Simulation summary

Formula	Symmetry	System	Method	Remark	Result
monoclinic TaLaSrBaO6	Cm	under uniaxial strain of -1.5% in the [001] direction	HSE	-	theoretical smallest direct gap 5.394 eV; energy relative to the unstrained cell 2.004 meV/atom; uniaxial stress, positive in tension -2.609 GPa
orthorhombic MoNb	Cmmm	-	AM05	doubtful: it includes the strain energy of another functional's geometry	energy relative to the Imm2 structure 15.86 meV/atom
monoclinic GeIBr2	C2/m	pressure: 1 GPa	GW (G0W0 from r2SCAN)	-	theoretical band gap 4.36 eV
tetragonal Ni6GaZr	P4/mmm	-	r2SCAN+rVV10	-	density of states within about 0.2 eV of the Fermi level 0.789 states/eV per atom